At the PBEsol level, La1 O6 Ru2 Sc1 [R3, #146] shows a density of states N(E) averaged over approximately E_F ± 0.4 eV of 0.536 states/eV per atom, a spin polarisation in the vicinity of the Fermi level of -40.33 % and a highest spin magnetic moment among all atomic sites of 0.674 Bohr magnetons.